Calculated properties

| Compound | Symmetry | Case | Theory | Remark | Result |
|---|---|---|---|---|---|
| CoNi2Se4 (0 1 0) | C2/m | film thickness 7.2 Å | DFT-HSE06 | - | work function Φ 5.1 eV |
| BaCs2I4 (0 1 0) | C2/m | film thickness 12.7 Å | HISS | - | E_vac − E_CBM 1.9 eV |
| IrNiSi4 (11-20) | R-3m | film thickness 7.8 Å | rev-vdW-DF2 | - | work function Φ 5.2 eV |
| CdS2Zn | I-4m2 | substitutional Al impurity at the Zn site, site fraction 1/8 | DFT-PBEsol | - | substitution energy E_sub 0.5 eV |
| La2MgO6Pt (0 1 0) | P21/c | film thickness 5.6 Å | EV93 | - | E_vac − E_CBM 4.0 eV |
| Ca2Au3InGa4 | P-4m2 | neutral Ca interstitial, 30-atom cell, from the pure elements | PET-OMat-S (machine-learned potential) | - | formation energy E_f 0.8 eV |
| TaZn8 (1 0 0) | I4/mmm | film thickness 12.3 Å | DFT-HSE06 | - | density of states within about 0.2 eV of the Fermi energy 0.302 states/eV per atom |
| PdPtGe | P63mc | - | r2SCAN+SOC | - | density of states within about 0.4 eV of the Fermi energy 0.321 states/eV per atom |
| Sr4Bi2Sb | I-42d | Sn substituting for Sb, 1 in 4 | DFT-r2SCAN | - | density of states within about 0.4 eV of the Fermi energy 0.608 states/eV per atom |
| CoNiPt2 (1 1 0) | Pmm2 | film thickness 6.5 Å | HSEsol | doubtful: it includes the strain energy of another functional's geometry | surface energy γ 1.7 J m⁻² |
| Ca2GeIn2Sr (0 1 0) | Cmcm | film thickness 17.5 Å | HISS | doubtful: it includes the strain energy of another functional's geometry | surface energy γ 0.4 J m⁻² |
| Nb3Rh7 | C2/m | (100) surface, 20.6 Å film | DFT-HSE06 | - | work function Φ 4.0 eV |
| Ir3MgNb2 (1 1 0) | P4/mmm | film thickness 4.1 Å | DFT-PBEsol | doubtful | density of states within about 0.2 eV of the Fermi energy 0.724 states/eV per atom |
| CaMg2Ir | Cmcm | Ag substituting for Mg, 1 in 16 | optB88-vdW | doubtful: it includes the strain energy of another functional's geometry | substitution energy E_sub 0.5 eV |
| Co4Ni3Ru (1 1 0) | Pmm2 | film thickness 6.1 Å | DFT-HSE06 | - | calculated band gap 0.0 eV |
| C2Ge6Si7Sn | Imm2 | neutral O interstitial, 32-atom cell, chemical potentials of the pure elements | SevenNet-0 (machine-learned potential) | doubtful: it relaxed to a cell whose proportions differ from the given one's by over 8% | formation energy E_f -2.2 eV |
| CuRhSe4 | P2/m | - | DFT-PBEsol | - | density of states within about 0.2 eV of the Fermi energy 0.277 states/eV per atom; Voigt–Reuss–Hill shear modulus 31.88 GPa; polycrystalline Young's modulus (Hill) 78.83 GPa; polycrystalline Poisson's ratio ν (Hill average) 0.236; polycrystalline P-wave velocity 3.666 km/s; vt (polycrystal) 2.154 km/s |
| C3NS4Y8 | R-3m | - | HSE12 | - | density of states within about 0.4 eV of the Fermi energy 0.122 states/eV per atom |
| AlCrCu | P4/nmm | substitutional Zn impurity at the Al site, site fraction 1/8 | PET-OMAD-S (machine-learned potential) | - | substitution energy E_sub 0.6 eV |
| BaNi2V2O8 | R-3 | - | PBEsol+DMFT | - | max. long-lived d moment (PM state) 1.836 μB; maximum equal-time d-shell moment 1.886 μB |
| CoNbP (1 0 0) | Pnma | film thickness 6.1 Å | DFT-PBEsol | - | calculated band gap 0.0 eV |
| O4ScTa (1 0 0) | Pmn21 | film thickness 5.9 Å | DFT-PBEsol | - | E_vac − E_CBM 2.8 eV |
| BiMo6Se8 | R-3 | substitutional Br impurity at the Se site (4-fold site), site fraction 1/16 | DFT-PBEsol | - | substitution energy E_sub 0.2 eV |
| PdTi5 (1 1 0) | P4/mmm | film thickness 8.2 Å | DFT-PBEsol | - | surface energy γ 1.9 J m⁻² |
| V2Mo2Al3 | R-3m | (0001) surface, 18.4 Å film | SCAN+rVV10 | - | work function Φ 4.5 eV |
| Cs2KCrBr6 | Fm-3m | (110) surface, 7.9 Å film | DFT-PBEsol | - | net magnetic moment μ 0.3 μB/atom |
| N3Sc2Y | P-3m1 | substitutional Hf impurity at the Sc site, site fraction 1/8 | SevenNet-0 (machine-learned potential) | - | substitution energy E_sub -0.3 eV |
| Zr3Ir2PdAl3 | - | (10-10) film, about 12 Å thick (on the ordered crystal's own axes) | DFT-PBEsol | - | length of lattice vector a 3.518 Å; unit cell dimension b 7.110 Å; average nearest-neighbor distance 2.619 Å; separation of the outermost nuclei along the surface normal 10.79 Å |
| INaO3 (1 0 0) | Pnma | film thickness 12.8 Å | DFT (LDA) | doubtful: it includes the strain energy of another functional's geometry | surface energy γ 0.5 J m⁻² |
| HgMg2Se3 | Cc | substitutional Tl impurity at the Hg site, site fraction 1/6 | MACE-MPA-0 (machine-learned potential) | - | substitution energy E_sub 0.3 eV |
| Cu4PdPt4 | I4/mmm | - | EAM (force field) | - | bulk modulus B0 200 GPa |
| Co2NiRu2Si10 | - | (110)-oriented film, around 9 Å in thickness, indices relative to the ordered structure's axes, outermost Co exchanged for V | vdW-DF | - | calculated band gap 0.0 eV |